Calculations on CH3C(C)CC(CH3)CHO* + O* -> CH3C(C)CC(CH3)CO* + OH* on Ru (10-11) with harmonic transition-state theory on RPBE//rev-vdW-DF2 (remark: a lower path, on which other bonds change too, may exist) yield a log10 of the forward reaction rate per site in s⁻¹ at unit coverages and 200 °C of -1.4, a log10 of the forward reaction rate per site in s⁻¹ at unit coverages and 300 °C of 1.3, a log10 of the forward reaction rate per site in s⁻¹ at unit coverages and 400 °C of 3.1 and a common logarithm of the rate constant of the back reaction in s⁻¹ per site, at 300 °C and unit coverages of 1.7. Calculations on interstitial H near the interface of Hf0.5Zr0.5O2/SiO2 on Si(001) (1.5 Å into the amorphous Hf0.5Zr0.5O2 from interface 3, the second interface of SiO2 with Hf0.5Zr0.5O2, bonded to 1 O at charge +1, bonded to 1 Hf at charge -1) with r2SCAN (remark: one site in one model; the same calculation in HSE06 missed its lab check) yield an E(+1/-1) − EV, with EV of Si of 0.52 eV. Calculations on the etch step (*O)SiF3 + HF(g) + HF(g) → *OH + HF(g) + SiF4(g) (HF breaking the last Si-O back bond, with a second HF as the proton's relay; once the site has reacted with 1 HF) on amorphous SiO2 with 4.1 F per nm² (at the Si that starts bonded to F at 1.56, F at 1.57, F at 1.57 and O at 1.61 Å, whose 1.61 Å bond breaks, 1.45 nm² cell) with HSE06-D3(BJ)//r2SCAN+rVV10 (remark: one edge is a state of the slab's back; one patch of a glass that a learned potential made; one site of one small amorphous model; the surface is metastable, as it has a lower form) yield a lowest unoccupied eigenvalue of the reacted slab, referenced to the vacuum level, with no gas-phase products present of -1.77 eV. With ωB97M-V//PBE0-D3(BJ), we obtain for the gas-phase reaction IrCl(PF3)2 + NH3 → Ir(NH2)(PF3)2 + HCl (remark: not checked against measurements; the saddle lies below the separated products; the barrier from the reactants' complex may be much higher) an enthalpy of activation at 298 K (one step, relative to separated reactants) of 52.3 kJ/mol, an activation Gibbs energy ΔG‡ at 298 K and 1 bar for a single step, with separated reactants as the zero of energy of 96 kJ/mol, an activation Gibbs energy ΔG‡ at 500 K and 1 bar for a single step, with separated reactants as the zero of energy of 127 kJ/mol and an activation Gibbs energy ΔG‡ at 700 K and 1 bar for a single step, with separated reactants as the zero of energy of 157 kJ/mol. Calculations on the Si-Si cleavage reaction between F⁻(aq) and the Si(SiH3)2(OH)-SiH3 cluster model of silicon (6 further explicit waters, etchant at 1 mol/L, associative path) with PBE0-D3(BJ)/SMD//B3LYP-D4 (remark: this method missed its lab check; no saddle was found, so a constrained structure stands in for it) yield a Gibbs free energy of TS2 (Si–Si bond cleavage) relative to the separated reactants at 25 °C of 69.6 kJ/mol. Calculations on BuPO3H2 adsorbed on 4H-SiC(0001), with one OH on each top Si atom (coverage 0.56 per nm², intact) with r2SCAN+rVV10 (remark: not checked against measurements; an idealized termination) yield an adsorbate binding energy Eb (more negative = stronger binding) of -1.08 eV. With rev-vdW-DF2//r2SCAN+rVV10, we obtain for the reaction [C4H9S]* + MoO2Cl2 → Cl* + [C4H9S]MoO2Cl at a full inhibitor layer of butanethiol (bound by BuSH → C4H9S* + ½ H2; 6.1 per nm²) on bare Co(0001) (1.47 nm² cell) (remark: not checked against measurements; the separated products may be too high) a reaction energy from the separated reactants to the separated products of 1.39 eV. Calculations on gaseous IrO2I (name: iododioxoiridium) with ωB97M-V//ωB97X-D3(BJ) (remark: not checked against measurements; unsure, as CCSD(T) disagrees; probably a little low, as the bonds to iodine come out too short) yield a vertical electron affinity of 2.31 eV.